Calculations on cubic Ga8As7P (F-43m) (ion: Ga, by: vacancy, directions: 1) with a search for hops corrected in HSE06 (with a learned potential, which alone relaxed some or all structures) yield a HSE06 migration energy for vacancy-mediated Ga diffusion along the most favorable pathway of 2.11 eV.